Calculated properties

formula; symmetry; case; method; result
FeCoNiAl; P4mm; -; EAM (force field); volume 12.3 Å³/atom
ZnSiO3; C2/m; -0.8% equibiaxial strain in (010); CHGNet 0.3.0 (machine-learned potential); "energy relative to the unstrained cell 1.227 meV/atom; mean in-plane stress, positive in tension -2.438 GPa"